With r2SCAN with HSE06 band edges, we obtain for interstitial N in rhombohedral YOF [R-3m] (in the growth that favours it most, with chemical potentials relative to the elements of -1.03 eV for N) (remark: a lower state may be missing; an unsure finite-size correction; not checked against measurements) a formation energy (charge +3, Fermi level at VBM) of 0.19 eV.

With r2SCAN with HSE06 band edges, we obtain for a germanium substitutional on zirconium (GeZr) in ZrO$_{2}$ [Pca2$_{1}$, #29] (under the most favourable growth conditions for the dopant, Δμ_Ge = -3.51 eV and Δμ_Zr = -8.99 eV relative to the elemental phases) (remark: not checked against measurements) a formation energy (charge +2, Fermi level at VBM) of -0.30 eV, a formation energy (charge 0, Fermi level at VBM) of 1.47 eV, a formation energy (charge -1, Fermi level at VBM) of 5.53 eV, a formation energy (charge -2, Fermi level at VBM) of 9.08 eV and a ΔH$_{f}$ (E$_{F}$ = E$_{VBM}$ + E$_{g}$/2) of 1.47 eV.

With r2SCAN with HSE06 band edges, we obtain for arsenic in an interstitial position (As$_{i}$) in orthorhombic Ta$_{3}$N$_{5}$ (dopant-favourable growth limit, μ_As − μ_As(elemental) = 0 eV) (remark: a lower state may be missing; not checked against measurements) a formation energy (charge +3, Fermi level at VBM) of -2.05 eV, a formation energy (charge +2, Fermi level at VBM) of 0.00 eV, a formation energy (charge +1, Fermi level at VBM) of 1.29 eV, a formation energy (charge -1, Fermi level at VBM) of 5.42 eV, a formation energy (charge -3, Fermi level at VBM) of 10.57 eV and a ΔH$_{f}$ (E$_{F}$ = E$_{VBM}$ + E$_{g}$/2) of 1.36 eV.

With r2SCAN with HSE06 band edges + a hydrogenic model with r2SCAN's band mass, we obtain for a chlorine substitutional on sulfur (ClS) in hawleyite (CdS) (under the most favourable growth conditions for the dopant, Δμ_Cl = -2.06 eV and Δμ_S = -1.61 eV relative to the elemental phases) (remark: not checked against measurements) a formation energy (charge 0, Fermi level at VBM) of 0.62 eV.

Calculations on a lanthanum substitutional on gallium (LaGa) in alpha-Ga$_{2}$O$_{3}$ (under the most favourable growth conditions for the dopant, Δμ_La = -4.66 eV and Δμ_Ga = -0.17 eV relative to the elemental phases) with r2SCAN with HSE06 band edges (remark: not checked against measurements) yield a formation energy (charge +2, Fermi level at VBM) of 2.12 eV, a formation energy (charge 0, Fermi level at VBM) of 2.95 eV and a ΔH$_{f}$ (E$_{F}$ = E$_{VBM}$ + E$_{g}$/2) of 2.95 eV.

Calculations on copper in an interstitial position (Cu$_{i}$) in GaP (dopant-favourable growth limit, μ_Cu − μ_Cu(elemental) = 0 eV) with r2SCAN with HSE06 band edges (remark: a lower state may be missing; not checked against measurements) yield a formation energy (charge +1, Fermi level at VBM) of 0.66 eV, a formation energy (charge 0, Fermi level at VBM) of 2.77 eV, a formation energy (charge -1, Fermi level at VBM) of 5.14 eV and a ΔH$_{f}$ (E$_{F}$ = E$_{VBM}$ + E$_{g}$/2) of 1.79 eV.

With r2SCAN+rVV10 with HSE06 band edges, we obtain for an antimony substitutional on molybdenum (SbMo) in 2H-MoS$_{2}$ [P6$_{3}$/mmc, #194] (under the most favourable growth conditions for the dopant, Δμ_Sb = -0.79 eV and Δμ_Mo = -2.97 eV relative to the elemental phases) (remark: not converged with the cell's size; not checked against measurements) a formation energy (charge +1, Fermi level at VBM) of 3.66 eV.

With r2SCAN with HSE06 band edges, we obtain for Zn on Te's site in alpha-TeO2 [P41212] (in the growth that favours it most, with chemical potentials relative to the elements of -2.47 eV for Zn and -0.97 eV for Te) (remark: not checked against measurements) a formation energy (charge 0, Fermi level at VBM) of 3.10 eV, a formation energy (charge -2, Fermi level at VBM) of 5.41 eV and a ΔH$_{f}$ (E$_{F}$ = E$_{VBM}$ + E$_{g}$/2) of 1.24 eV.

With r2SCAN with HSE06 band edges, we obtain for interstitial F in ferroelectric LiTaO3 [R3c] (in the growth that favours it most, with chemical potentials relative to the elements of -3.04 eV for F) (remark: a lower state may be missing; not checked against measurements) a formation energy (charge +5, Fermi level at VBM) of -1.72 eV, a formation energy (charge 0, Fermi level at VBM) of 3.76 eV, a formation energy (charge -1, Fermi level at VBM) of 5.25 eV and a ΔH$_{f}$ (E$_{F}$ = E$_{VBM}$ + E$_{g}$/2) of 2.54 eV.

With HSE06 hybrid DFT, we obtain for a manganese substitutional on indium (MnIn) in bixbyite In$_{2}$O$_{3}$ (Wyckoff position 24d, 6 O neighbors, mean distance 2.19 Å, chemical potentials referenced to the elemental phases (Δμ$_{i}$ = 0)) (remark: a hybrid suits this metal reservoir poorly; not checked against measurements) a formation energy (charge +2, Fermi level at VBM) of -2.34 eV.

Calculations on a carbon substitutional on lanthanum (CLa) in hexagonal La$_{2}$O$_{3}$ (under the most favourable growth conditions for the dopant, Δμ_C = 0 eV and Δμ_La = -4.71 eV relative to the elemental phases) with r2SCAN with HSE06 band edges (remark: not checked against measurements) yield a formation energy (charge +1, Fermi level at VBM) of -0.05 eV, a formation energy (charge -1, Fermi level at VBM) of 7.77 eV and a ΔH$_{f}$ (E$_{F}$ = E$_{VBM}$ + E$_{g}$/2) of 2.60 eV.

Calculations on Er replacing B in h-boron nitride (Δμ_Er = 0 eV, Δμ_B = 0 eV, relative to the elemental phases) with r2SCAN+rVV10 with HSE06 band edges + a polaron self-interaction correction (remark: not converged with the cell's size; the guest's 4f shell is frozen; not checked against measurements) yield a formation energy (charge +1, Fermi level at VBM) of 2.13 eV.

With r2SCAN with HSE06 band edges, we obtain for carbon in an interstitial position (C$_{i}$) in alpha-quartz SiO$_{2}$ [P3$_{2}$21, #154] (dopant-favourable growth limit, μ_C − μ_C(elemental) = 0 eV) (remark: a lower state may be missing; not checked against measurements) a formation energy (charge +2, Fermi level at VBM) of -0.60 eV, a formation energy (charge +1, Fermi level at VBM) of 2.30 eV, a formation energy (charge 0, Fermi level at VBM) of 4.91 eV, a formation energy (charge -1, Fermi level at VBM) of 10.38 eV, a formation energy (charge -2, Fermi level at VBM) of 17.31 eV and a ΔH$_{f}$ (E$_{F}$ = E$_{VBM}$ + E$_{g}$/2) of 4.91 eV.

Calculations on cobalt in an interstitial position (Co$_{i}$) in 3C-SiC (dopant-favourable growth limit, μ_Co − μ_Co(elemental) = -0.4 eV) with r2SCAN with HSE06 band edges (remark: a lower state may be missing; an unsure finite-size correction; not checked against measurements) yield a formation energy (charge +3, Fermi level at VBM) of 3.08 eV.

Calculations on Ta on Zn's site in zinc-blende ZnSe [F-43m] (in the growth that favours it most, with chemical potentials relative to the elements of -0.16 eV for Ta and -0.38 eV for Zn) with r2SCAN with HSE06 band edges (remark: not checked against measurements) yield a formation energy (charge +2, Fermi level at VBM) of -0.08 eV, a formation energy (charge +1, Fermi level at VBM) of 0.79 eV and a ΔH$_{f}$ (E$_{F}$ = E$_{VBM}$ + E$_{g}$/2) of 2.00 eV.

With r2SCAN with HSE06 band edges, we obtain for an erbium substitutional on aluminum (ErAl) in CuAu-ordered Ga$_{0.5}$Al$_{0.5}$As [P$\bar{4}$m2, #115] (ordered alloy, under the most favorable growth conditions for the defect, Δμ_Er = -2.62 eV and Δμ_Al = -0.34 eV relative to the elemental phases) (remark: the guest's 4f shell is frozen; not checked against measurements) a formation energy (charge 0, Fermi level at VBM) of 2.12 eV and a ΔH$_{f}$ (E$_{F}$ = E$_{VBM}$ + E$_{g}$/2) of 2.12 eV.